r2SCAN meta-GGA predicts that PtRu3Y4 (space group P4/mmm) has a mean imaginary dielectric constant ε₂ due to interband transitions at wavelengths of 800 to 2500 nm of 33.
r2SCAN meta-GGA gives Sr2Ag3InGe4 (space group P-4m2) a mean imaginary dielectric constant ε₂ due to interband transitions at wavelengths of 800 to 2500 nm of 22.
r2SCAN meta-GGA gives TiW2 (space group I4/mmm) a mean imaginary dielectric constant ε₂ due to interband transitions at wavelengths of 800 to 2500 nm of 29.
r2SCAN meta-GGA predicts that CuNi4Rh3 (space group I4/mmm) has a mean imaginary dielectric constant ε₂ due to interband transitions at wavelengths of 800 to 2500 nm of 76.
r2SCAN meta-GGA gives Al3IrNi2Sc3 (space group P-62m) a mean imaginary dielectric constant ε₂ due to interband transitions at wavelengths of 800 to 2500 nm of 41.
r2SCAN meta-GGA predicts that Ti4FeIr (space group P4/mmm) has a mean imaginary dielectric constant ε₂ due to interband transitions at wavelengths of 800 to 2500 nm of 32.
r2SCAN meta-GGA gives Al2CoNi (space group P4/mmm) a mean imaginary dielectric constant ε₂ due to interband transitions at wavelengths of 800 to 2500 nm of 8.7.
r2SCAN meta-GGA gives Ag4Ge4Y3 (space group Immm) a mean imaginary dielectric constant ε₂ due to interband transitions at wavelengths of 800 to 2500 nm of 18.